Relaxed structures from a DFT study of the aqueous oxidation of the Si-C bond of Si(OH)F2-CH3 (a cluster model of a low-k organosilicate) by HO2⁻; 3 further explicit waters, multistep oxidation

They can include metastable forms and fragments. Learned potentials proposed many of the starting structures.

The reactants' complex (1 C, 2 F, 11 H, 6 O and 1 Si atoms, charge -1, singlet), relaxed in B3LYP-D4 in a continuum of water:
21
pbc="F F F"
O 0.141 -0.573 0.364
Si -0.166 -2.116 0.468
F 1.139 -2.933 1.014
F -1.24 -2.415 1.662
C -0.762 -2.975 -1.048
O 0.837 1.942 -1.622
O -0.085 0.85 -1.83
O -0.506 3.385 0.192
O 2.592 0.587 0.23
O -0.859 1.318 1.911
H 0.33 2.54 -1
H -1.706 -2.525 -1.395
H -0.02 -2.878 -1.857
H -0.935 -4.047 -0.861
H 0.02 0.284 -0.999
H -1.386 3.666 -0.103
H -0.673 2.67 0.864
H 2.271 1.207 -0.452
H 1.773 0.058 0.397
H -0.289 1.389 2.691
H -0.474 0.564 1.372

The products' complex (1 C, 2 F, 11 H, 6 O and 1 Si atoms, charge -1, singlet), relaxed in B3LYP-D4 in a continuum of water:
21
pbc="F F F"
O 2.189 0.712 1.853
Si 0.642 0.411 1.287
F 0.074 1.717 2.228
F 1.225 -0.95 0.38
C -0.403 2.4 -0.341
O 0.138 1.095 -0.162
O -1.135 -0.588 -1.939
O 1.133 -2.289 -1.983
O -2.217 -1.926 0.312
O -0.405 -0.652 2.072
H 2.851 0.101 1.499
H 0.281 3.175 0.038
H -0.55 2.557 -1.42
H -1.374 2.508 0.168
H -0.429 -1.228 -2.167
H 1.861 -1.991 -2.55
H 1.271 -1.824 -1.131
H -1.6 -1.54 0.97
H -0.675 0.035 -1.327
H -0.945 -0.215 2.746
H -1.932 -1.509 -0.532

An intermediate (1 C, 2 F, 11 H, 6 O and 1 Si atoms, charge -1, singlet), relaxed in B3LYP-D4 in a continuum of water:
21
pbc="F F F"
O 1.043 1.614 -0.864
Si -0.548 1.418 -1.334
F -0.783 1.12 -2.95
F -0.631 3.108 -1.689
C -2.018 1.54 -0.172
O -0.554 -0.391 -1.032
O 0.411 -1.166 -1.797
O 1.4 -1.699 2.344
O 2.377 -0.694 0.029
O -1.028 -1.856 1.149
H 1.508 0.825 -0.519
H -1.833 2.333 0.572
H -2.907 1.846 -0.749
H -2.262 0.612 0.362
H 1.201 -1.151 -1.201
H 0.468 -1.751 2.001
H 1.373 -1.036 3.051
H 3.32 -0.881 -0.091
H 2.123 -1.06 0.917
H -1.77 -1.453 1.624
H -0.89 -1.277 0.347
